First-principles data

compound; space group; case; measured; method; remark; result
Ba4TeSe3; Pm-3m; -; -; LDA; -; "reciprocal of the direction-averaged inverse hole effective mass 0.370 m0; shear modulus (VRH average) 23.56 GPa; aggregate Young's modulus Y (VRH) 59.59 GPa; elastic modulus C11 102.7 GPa; elastic modulus C12 11.98 GPa"
NaLiAs2F12; R-3m; -; -; r²SCAN; doubtful; reciprocal of the direction-averaged inverse hole effective mass 4.986 m0
In2GaAl2P5; No. 160; biaxially strained by -0.5% in the (10-10) plane; -; PBEsol; -; "reciprocal of the direction-averaged inverse hole effective mass 0.246 m0; E_strain 0.528 meV per atom; mean in-plane normal stress in the tension-positive convention -0.760 GPa"
magnesium titanate; No. 140; -; -; PBE+U; doubtful; reciprocal of the direction-averaged inverse hole effective mass 0.718 m0
AlBN2; Pmm2; -; -; GLLB-SC; doubtful; reciprocal of the direction-averaged inverse hole effective mass 1.100 m0
α-silicon nitride; -; (0001) plane strained biaxially by -2.25%, remaining dimensions unchanged; -; GFN1-xTB (tight binding); doubtful; reciprocal of the direction-averaged inverse hole effective mass 2.550 m0
hexagonal lithium peroxide; No. 194; -; -; PBEsol; doubtful; reciprocal of the direction-averaged inverse hole effective mass 2.722 m0
KLaTi2O6; No. 123; (001) plane strained biaxially by -2.4%, remaining dimensions unchanged; -; PBE; doubtful; reciprocal of the direction-averaged inverse hole effective mass 1.171 m0
InScAl2O6; No. 44; -; -; mBJ; doubtful; reciprocal of the direction-averaged inverse hole effective mass 1.868 m0
Al8Se5S3; No. 156; in the unit cell of Ga8Se5S3; -; PBE+D3; -; reciprocal of the direction-averaged inverse hole effective mass 0.472 m0
ZrPtS2Se2; -; two-dimensional structure; -; PBEsol; -; reciprocal of the direction-averaged inverse hole effective mass 0.733 m0
WSO6; No. 99; -; -; PBE; doubtful; reciprocal of the direction-averaged inverse hole effective mass 1.492 m0
La2LuAl3O9; No. 164; -; -; PBE; -; reciprocal of the direction-averaged inverse hole effective mass 0.863 m0
HfZr3O8; No. 115; -; -; PBEsol; doubtful; reciprocal of the direction-averaged inverse hole effective mass 1.540 m0
K2PtC2; No. 164; biaxially strained by -2% in the (0001) plane; -; PBEsol; doubtful: the differences between the cells may be largely numerical noise or rounding; reciprocal of the direction-averaged inverse hole effective mass 0.472 m0
GaAlO3; No. 160; -; -; PBE+D3(BJ); -; reciprocal of the direction-averaged inverse hole effective mass 1.255 m0
rutile SnO2; P42/mnm; +1% biaxial strain in the (001) plane; -; LAK; -; reciprocal of the direction-averaged inverse hole effective mass 1.521 m0
body-centered tetragonal zinc oxide; -; -; ZnO (P63mc): hole mass = 0.59 m_e (overall value); vdW-DF-cx; -; reciprocal of the direction-averaged inverse hole effective mass 0.447 m0
alpha-PbO; P4/nmm; -; -; PBEsol+D3(BJ); doubtful; reciprocal of the direction-averaged inverse hole effective mass 2.523 m0
GaScAl2O6; No. 146; biaxially strained by +1.6% in the (11-20) plane; -; PBEsol; doubtful; reciprocal of the direction-averaged inverse hole effective mass 1.671 m0
MgSnZn2O4; P-42m; +1.6% uniaxial strain along [001]; -; PBEsol; -; "reciprocal of the direction-averaged inverse hole effective mass 1.530 m0; E_strain 0.524 meV per atom; σ (uniaxial, tension positive) 0.893 GPa"
InGaS2; No. 187; -; -; r2SCAN+D3(BJ); -; reciprocal of the direction-averaged inverse hole effective mass 0.465 m0
Ge3Si3N8; No. 5; biaxially strained by +3% in the (100) plane; -; PBEsol; doubtful; reciprocal of the direction-averaged inverse hole effective mass 1.346 m0
Cs2TaNbO6; No. 123; -; -; r²SCAN; doubtful; reciprocal of the direction-averaged inverse hole effective mass 0.586 m0
Li2TaNbO6; No. 148; pressure: 2 GPa; -; PBEsol; doubtful; reciprocal of the direction-averaged inverse hole effective mass 1.666 m0
TiBr4; C2/c; +2.4% biaxial strain in the (001) plane, other dimensions held; -; r2SCAN+D3(BJ); doubtful; reciprocal of the direction-averaged inverse hole effective mass 1.126 m0
indium monosulfide; -; two-dimensional structure; -; SCAN; -; reciprocal of the direction-averaged inverse hole effective mass 0.533 m0
Y6ScInN8; R-3m; -; -; r²SCAN; -; reciprocal of the direction-averaged inverse hole effective mass 0.701 m0
Cd3Zn2Se5; R3m; +1.5% biaxial strain in the (11-20) plane, other dimensions held; -; PBEsol; -; "reciprocal of the direction-averaged inverse hole effective mass 0.165 m0; E_strain 4.015 meV per atom; mean in-plane normal stress in the tension-positive convention 1.837 GPa"
zinc-blende SiGe; -; -; -; WC; -; reciprocal of the direction-averaged inverse hole effective mass 0.143 m0
GaAlSb2; No. 8; [100] axis strained uniaxially by +3.6%; -; PBEsol; -; "reciprocal of the direction-averaged inverse hole effective mass 0.079 m0; E_strain 9.957 meV per atom; σ (uniaxial, tension positive) 3.087 GPa"
MnPSe3; R-3; -; -; rev-vdW-DF2; doubtful; reciprocal of the direction-averaged inverse hole effective mass 1.061 m0